Simulation summary

Task: estimate the r2SCAN+D3(BJ) result for trigonal ordered Zr₀.₅Ti₀.₅As (#164).
Answer: mean density of states in a window of roughly ±0.2 eV centred on EF 0.668 states/eV per atom

Q: What does DFT-PBEsol give for trigonal HgYCsBr₆ (#149) (at 2 gigapascals) (remark: without LO-TO splitting)?
A: The highest phonon wavenumber at q = 0 (without LO–TO splitting) is 210 cm⁻¹.

Q: What does r2SCAN+D3(BJ) give for Hf2SnSe6 (R-3) (remark: without LO-TO splitting)?
A: The highest phonon wavenumber at q = 0 (without LO–TO splitting) is 231 cm⁻¹.

Q: What does rVV10 give for ZrHf2SSe5 (P3m1) (at 1.5 GPa)?
A: The lowest Γ-point phonon frequency excluding acoustic modes (imaginary reported as negative) is 22.43 cm⁻¹.

Q: What does hybrid DFT (HSE06) give for trigonal CV₂ (#164) (+3% [0001] uniaxial strain) (remark: without LO-TO splitting)?
A: The highest phonon wavenumber at q = 0 (without LO–TO splitting) is 698 cm⁻¹.

Task: estimate the SevenNet-l3i5+D3(BJ) (machine-learned potential) result for rhombohedral In₆NP₄As (#146) (+2% biaxial strain parallel to (0001)).
Answer: E(ε) − E(0) 6.482 meV/atom and half-trace of the in-plane stress tensor (compression negative) 2.149 GPa

Task: estimate the DFT-PBEsol result for Zr4BN3 (Pm-3m).
Answer: cell volume per atom 12.3 Å^3/atom

Q: What does DFT-PBEsol give for Ti2HgIBr3 (Cm)?
A: The frequency of the highest optical mode at Γ in the computed cell is 319.4 cm⁻¹ and the enthalpy of mixing ΔH_mix from the C2/m end members Ti₂HgBr₄ and Ti₂HgI₄ is 8.251 meV/atom.

Q: What does DFT-PBEsol give for orthorhombic SnCuScS₃ (#36)?
A: The Debye temperature from elastic wave velocities is 332.9 K.

Q: What does HSE06+D3(BJ) give for tetragonal ordered HfTe₀.₂₅Se₀.₇₅ (#107)?
A: The mean density of states in a window of roughly ±0.4 eV centred on EF is 0.193 states/eV per atom and the enthalpy of mixing ΔH_mix from the P4/nmm end members HfTe and HfSe is 8.787 meV/atom.

Task: estimate the DFT (r2SCAN) result for rhombohedral NbLaSr₂O₆ (#148) (remark: without LO-TO splitting).
Answer: highest phonon wavenumber at q = 0 (without LO–TO splitting) 757 cm⁻¹

Q: What does DFT (LDA) give for tetragonal PtIrW₂ (#123)?
A: The cell volume per atom is 14.6 Å^3/atom.

Task: estimate the DFT (r2SCAN) result for tetragonal Rb₄OBrI (#107) (remark: doubtful).
Answer: mh* (harmonic average over directions) 1.347 m0

Q: What does hybrid DFT (HSE06) give for CsAgO2 (C2/c)?
A: The average Cs-site bond length (6 nearest neighbors) is 3.147 Å.

Task: estimate the DFT (r2SCAN) result for tetragonal CuNi₂Zr (#139).
Answer: room-temperature resistivity 13.9 micro-ohm cm

Task: estimate the r2SCAN+rVV10+SOC result for tetragonal PbAgSeF (#129) (-1% biaxial strain parallel to (001)).
Answer: cell volume per atom 19.7 Å^3/atom

Q: What does DFT-PBEsol give for CdGeAsSb (Cc) (-1% biaxial strain in the (100) plane)?
A: The cell volume per atom is 27.5 Å^3/atom.

Task: estimate the DFT (r2SCAN) result for hexagonal BaGeSi (#187).
Answer: c-axis resistivity scaling figure of merit (ρ0λ) 36.21 10⁻¹⁶ Ω m²

Q: What does r2SCAN-L give for monoclinic SnHf₂S₄TeSe (#8) (remark: doubtful: it includes the strain energy of another functional's geometry)?
A: The heat of formation is -1.17 eV per atom.

Q: What does GW (G0W0@HSE06) give for triclinic SnZnCu₂S₃Se (#1) (-1% [010] uniaxial strain)?
A: The computed minimum direct band gap is 1.023 eV.

Q: What does DFT-PBEsol give for hexagonal PtHfSi (#189)?
A: The Debye temperature from elastic wave velocities is 335.1 K.

Q: What does DFT-PBEsol give for orthorhombic Bi₂MgSr₂ (#36)?
A: The Debye temperature from elastic wave velocities is 172.0 K.

Q: What does DFT-PBEsol give for cubic ZrSr₆O₈ (#225) (at 4 gigapascals)?
A: The computed minimum direct band gap is 3.796 eV.

Task: estimate the DFT (r2SCAN) result for tetragonal AlAg₂Gd₃ (#123).
Answer: cell volume per atom 24.3 Å^3/atom